With rev-vdW-DF2, we obtain for Al(N(CH3)2)2Br/Al3Ta(110) (Al-terminated) (remark: this method missed its lab check) an adsorption energy, with more negative values meaning stronger binding of -3.15 eV and an E_f [Al(s)/HBr(g)/CH4(g)/NH3(g)/H2(g) references] of -0.96 eV.
With ωB97M-V//r2SCAN+rVV10, we obtain for CO2 on a free-standing MoS2 monolayer (intact molecule, surface coverage 0.72 nm^-2) (remark: not checked against measurements) an E_ad (negative values indicate attraction to the surface) of -0.20 eV.
Calculations on atomic Cl on CO-precovered Rh(211) (5.6 CO/nm²) (A = 1.07 nm²) with RPBE//rev-vdW-DF2 (remark: the same calculation in rev-vdW-DF2 missed its lab check on clean surfaces) yield an adsorption energy, with more negative values meaning stronger binding of -2.57 eV and an adsorption energy relative to that on the clean surface (positive = destabilized) of 0.83 eV.
With RPA+rSE@PBEsol//r2SCAN+rVV10, we obtain for H2O on an initially clean (110) surface of InP (intact molecule, surface coverage 0.68 nm^-2) (remark: this method missed its lab check) an E_ad (negative values indicate attraction to the surface) of -0.90 eV.
Calculations on the next CO adsorbed on the (110) face of molybdenum with an existing adlayer of 8.9 CO/nm² (A = 1.12 nm²) with r2SCAN+rVV10//rev-vdW-DF2 (remark: the same calculation in rev-vdW-DF2 missed its lab check on clean surfaces) yield an adsorption energy, with more negative values meaning stronger binding of -1.98 eV and an adsorption energy relative to that on the clean surface (positive = destabilized) of 0.19 eV.
With r2SCAN+rVV10, we obtain for SiF2 adsorbed on amorphous HfO2 with 6.7 OH per nm² (coverage 0.84 per nm², intact) (remark: not checked against measurements; one small patch, and a learned potential made the glass) an E_ad (negative values indicate attraction to the surface) of -1.40 eV.
With r2SCAN+rVV10, we obtain for MoOCl4 adsorbed on bare RuAl(110) (coverage 1.00 per nm², intact) (remark: this method missed its lab check; at best metastable, as a reacted form is lower in r2SCAN+rVV10) an E_ad (negative values indicate attraction to the surface) of -4.28 eV.
Calculations on HfI4 on p(2×2)-O/Ru(0001), 0.25 ML O in hcp hollows (intact molecule, surface coverage 0.99 nm^-2) with vdW-DF2 (remark: not checked against measurements; partly dissociated, with a bond stretched by over 18%; a bond of the surface opens) yield an E_ad (negative values indicate attraction to the surface) of -2.42 eV.
With rev-vdW-DF2, we obtain for SiH2(NEt2)2 adsorbed on bare NiSi(010), in the setting Pnma, whose b is the shortest axis (intact molecule, surface coverage 0.44 nm^-2) (remark: not checked against measurements; the thin slab distorts; the surface is metastable, as it has a lower form) an E_ad (negative values indicate attraction to the surface) of -2.26 eV.
Calculations on acetone adsorbed on TiN(111), with a full layer of O in the places of the next N (intact molecule, surface coverage 1.08 nm^-2) with rev-vdW-DF2 (remark: not checked against measurements; an idealized termination; a bond of the surface opens) yield an E_ad (negative values indicate attraction to the surface) of -0.66 eV.
Calculations on hexafluorobutadiene adsorbed on Si(111), with one CH3 on each top Si atom (intact molecule, surface coverage 0.87 nm^-2) with HSE06-D3//r2SCAN+rVV10 (remark: not checked against measurements) yield an E_ad (negative values indicate attraction to the surface) of -0.28 eV.
Calculations on H2Se adsorbed on α-cristobalite SiO2(101) with a mixed termination of 2.4 trimethylsiloxy and 2.4 OH nm⁻² (intact molecule, surface coverage 0.61 nm^-2) with RPBE-D3//r2SCAN+rVV10 (remark: not checked against measurements; one of several forms of this termination) yield an E_ad (negative values indicate attraction to the surface) of -0.39 eV.
Calculations on HCl on Ge(110) whose top Ge atoms each carry one H (intact molecule, surface coverage 0.74 nm^-2) with RPBE-D3//r2SCAN+rVV10 (remark: not checked against measurements) yield an E_ad (negative values indicate attraction to the surface) of -0.16 eV.
Calculations on HF adsorbed on Si0.5Ge0.5(100)-(2×1), with one Cl on each dimer atom (coverage 0.82 per nm², intact) with r2SCAN+rVV10 (remark: not checked against measurements; one random arrangement of the alloy) yield an E_ad (negative values indicate attraction to the surface) of -0.41 eV.
Calculations on AlCl2F/Al3Ti(110) (Al-terminated) with rev-vdW-DF2 (remark: this method missed its lab check) yield an adsorption energy, with more negative values meaning stronger binding of -2.13 eV and a formation energy w.r.t. Al(s) + HCl(g) + HF(g) + H2(g) of -5.38 eV.
With RPBE-D3//r2SCAN+rVV10, we obtain for atomic F adsorbed on hydroxylated monoclinic ZrO2(-111), with 4.5 bridging OH per nm² (coverage 0.75 per nm²) (remark: not checked against measurements; a bond of the surface opens) an E_ad (negative values indicate attraction to the surface) of -2.78 eV and an E_ad referenced to 0.5 F2 of -1.80 eV.
Calculations on SiCl2(ads) on IrSi(011) (b < a < c setting) with outermost Si layer with r2SCAN+rVV10//rev-vdW-DF2 (remark: the same calculation in rev-vdW-DF2 missed its lab check; some starts fell apart, so it may be short-lived) yield an adsorption energy, with more negative values meaning stronger binding of -3.56 eV and a formation energy relative to HCl(g), SiH4(g) and H2(g) of -3.47 eV.
With rev-vdW-DF2//r2SCAN+rVV10, we obtain for SiMe3Cl adsorbed on GaN(0001), with OH on three in four of the top Ga atoms and H2O on the rest (intact molecule, surface coverage 0.95 nm^-2) (remark: not checked against measurements; the slab has an unscreened polarization field; the surface is metastable, as it has a lower form; at best metastable, as a reacted form is lower in r2SCAN+rVV10) an E_ad (negative values indicate attraction to the surface) of -0.39 eV.
With RPBE-D3//r2SCAN+rVV10, we obtain for Zr(NMe2)4 adsorbed on bare α-Al2O3(0001) (coverage 0.73 per nm², intact) (remark: not checked against measurements) an E_ad (negative values indicate attraction to the surface) of -5.70 eV.
With vdW-DF2, we obtain for methanol vapor adsorbed on unpassivated Ta(110) (intact molecule, surface coverage 0.81 nm^-2) (remark: the same calculation in r2SCAN+rVV10 missed its lab check; at best metastable, as a reacted form is lower in r2SCAN+rVV10) an E_ad (negative values indicate attraction to the surface) of -0.67 eV.
Calculations on NH2 adsorbed on fluorinated rutile TiO2(110), with 5.2 terminal F and 5.2 bridging F per nm² (coverage 0.87 per nm², intact) with rev-vdW-DF2//r2SCAN+rVV10 (remark: not checked against measurements; depends on the slab's thickness; the surface is metastable, as it has a lower form) yield an E_ad (negative values indicate attraction to the surface) of -0.51 eV.
Calculations on SiF3N(CH3)2 adspecies on the Si termination of tetragonal MoSi2(112) with optB88-vdW//rev-vdW-DF2 (remark: the same calculation in rev-vdW-DF2 missed its lab check) yield an adsorption energy, with more negative values meaning stronger binding of -0.89 eV and a formation energy against CH4(g), NH3(g), SiH4(g), HF(g) and H2(g) of -3.67 eV.
Calculations on O2 on an initially clean (110) surface of GaAs (intact molecule, surface coverage 0.74 nm^-2) with rev-vdW-DF2//r2SCAN+rVV10 (remark: the same calculation in r2SCAN+rVV10 missed its lab check; a bond of the surface opens) yield an E_ad (negative values indicate attraction to the surface) of -1.11 eV.
Calculations on 1,2,4-triazole adsorbed on diamond(100)-(2×1), with one H on each dimer atom (intact molecule, surface coverage 0.99 nm^-2) with RPBE-D3//r2SCAN+rVV10 (remark: not checked against measurements) yield an E_ad (negative values indicate attraction to the surface) of -0.30 eV.
Calculations on aniline adsorbed on β-Si3N4(0001) with 6.0 NH2 and 6.0 NH per nm² (coverage 0.67 per nm², intact) with RPBE-D3//r2SCAN+rVV10 (remark: not checked against measurements) yield an E_ad (negative values indicate attraction to the surface) of -0.69 eV.
Calculations on CHF3 on β-Ga2O3(010) with a fluorinated surface of 2.9 terminal and 8.7 bridging F per nm² (intact molecule, surface coverage 0.73 nm^-2) with RPBE-D3//r2SCAN+rVV10 (remark: not checked against measurements; the surface is metastable, as it has a lower form) yield an E_ad (negative values indicate attraction to the surface) of -0.31 eV.
Calculations on SiBr3I on Si-terminated TiSi(210) (b < c < a setting) with RPBE//rev-vdW-DF2 (remark: the same calculation in rev-vdW-DF2 missed its lab check; some starts fell apart, so it may be short-lived) yield an adsorption energy, with more negative values meaning stronger binding of 0.04 eV and an energy of formation from HBr(g), SiH4(g), HI(g) and H2(g) of -2.51 eV.
Calculations on GeH4/hydroxylated bixbyite Y2O3(111), bridging OH density 3.1 nm⁻² (intact molecule, surface coverage 0.52 nm^-2) with r2SCAN+rVV10 (remark: not checked against measurements) yield an E_ad (negative values indicate attraction to the surface) of -0.41 eV.
With rev-vdW-DF2//r2SCAN+rVV10, we obtain for RuCp2 adsorbed on hydroxylated bixbyite In2O3(111), with 3.4 bridging OH per nm² (coverage 0.56 per nm², intact) (remark: not checked against measurements) an E_ad (negative values indicate attraction to the surface) of -0.73 eV.
With r2SCAN+rVV10, we obtain for B2H6 adsorbed on the clean W(110) surface (intact molecule, surface coverage 0.88 nm^-2) (remark: this method missed its lab check; partly dissociated, with a bond stretched by over 18%; at best metastable, as a reacted form is lower in r2SCAN+rVV10) an E_ad (negative values indicate attraction to the surface) of -1.54 eV.
With r2SCAN+rVV10, we obtain for EtSH adsorbed on bare monoclinic WO3(001) (intact molecule, surface coverage 0.92 nm^-2) (remark: not checked against measurements) an E_ad (negative values indicate attraction to the surface) of -1.14 eV.
With r2SCAN+rVV10//rev-vdW-DF2, we obtain for CH3CCH/NiSi2(111) (Si-terminated) (remark: the same calculation in rev-vdW-DF2 missed its lab check) an adsorption energy, with more negative values meaning stronger binding of -2.00 eV and a formation energy ΔE_f with respect to gaseous CH4 and H2 of 3.30 eV.